compound & symmetry & case & theory & remark & calculated band gap [eV] \\
\hline
InAl$_2$NSb$_2$ & P3m1 & in the unit cell of InAl$_2$NAs$_2$ & DFT-HSE06 & - & 0.00 \\
Zr$_3$HfSe$_2$Te$_6$ & P2/m & biaxially strained by -1.2% in the (010) plane & DFT-HSE06 & - & 0.00 \\
CuAgN2C2O2 & P-1 & - & HSE06+D3(BJ) & - & 3.00 \\
Ta$_3$SBr$_7$ & Cm & +3% strain along [010], no Poisson relaxation & DFT (LDA) & - & 0.77 \\
Ba$_4$PdCuZn$_2$ & P$\bar{6}$m2 & - & HSE03 & - & 0.00 \\
KLaZr2O6 & Amm2 & - & HSEsol & - & 4.73 \\
W$_2$Ru$_2$Cu$_3$Ni & Fmmm & - & r2SCAN+rVV10 & - & 0.00 \\
ScTaC$_2$ & Pmmn & -1% [100] uniaxial strain & DFT-r2SCAN & - & 0.00 \\
Fe$_2$NiZnC & P4/mmm & ferromagnetic alignment & DFT-r2SCAN & - & 0.00 \\
Al6N2P3As & P3m1 & +2% biaxial strain in the (0001) plane & SCAN+rVV10 & doubtful: the gap is so narrow that the bands may be crossed or inverted & 0.02 \\
Nb$_2$B$_3$ & Cmcm & - & DFT-PBEsol & - & 0.00 \\
Pt$_3$Ni$_3$Ge$_4$ & Cm & pressurized to 2.5 GPa & DFT-r2SCAN & - & 0.00 \\
Cd$_2$GeTe$_4$ & I$\bar{4}$2m & - & DD-r2SCANH & - & 1.89 \\
Ni$_3$AuCu$_2$Sn$_2$ & Amm2 & +1% [001] uniaxial strain & DFT-r2SCAN & - & 0.00 \\
K2NaUCl6 & Fm-3m & - & SOGGA & doubtful: the gap is so narrow that the bands may be crossed or inverted & 0.10 \\
ZrSi$_2$GeO$_8$ & Cm & - & DFT-r2SCAN & - & 4.42 \\
Mn$_2$Fe$_3$Co$_2$Pt & C2/m & +3.6% [001] uniaxial strain & vdW-DF2 & - & 0.00 \\
In$_5$GaP$_3$Sb$_3$ & P3m1 & - & HSEsol & - & 0.00 \\
Ba$_2$Pt$_3$CuSn$_4$ & P$\bar{4}$m2 & +4.5% strain along [001], no Poisson relaxation & DFT-HSE06 & - & 0.00 \\
FePtCo14 & Amm2 & - & HISS & - & 0.00 \\
CsNpCuS$_3$ & Cmcm & - & DFT-HSE06 & doubtful & 1.86 \\
TlInO$_2$ & Ima2 & - & DFT-HSE06 & - & 2.68 \\
Sr$_2$Ca$_3$Pt$_2$ & C2/m & - & optB86b-vdW & - & 0.00 \\
Ta3Ru4Zn & R-3m & - & PBEsol+DMFT & - & 0.00 \\
Mo$_5$Cr & C2/m & +0.5% [010] uniaxial strain & DFT-r2SCAN & - & 0.00 \\
CuY$_2$PSe$_2$ & I$\bar{4}$m2 & - & HISS & - & 1.86 \\
Co4NiPt4Cu & Cm & at 3 GPa & HSE12s & - & 0.00 \\
BaGeAs$_2$O$_8$ & C2/m & biaxially strained by +0.8% in the (001) plane & DFT-PBEsol & - & 2.81 \\
PbH3BrClF & Pnma & at 4 GPa & r2SCAN+rVV10 & - & 2.27 \\
SrCaAu$_2$Pb$_2$ & P$\bar{3}$m1 & in the unit cell of SrCaAu$_2$Sn$_2$ & DFT-HSE06 & - & 0.00 \\
In$_4$GaP$_3$As$_2$ & Imm2 & biaxially strained by +2% in the (001) plane & DFT-PBEsol & doubtful: the gap is so narrow that the bands may be crossed or inverted & 0.14 \\
In$_4$GaPSb$_4$ & R3m & - & HISS & - & 0.00 \\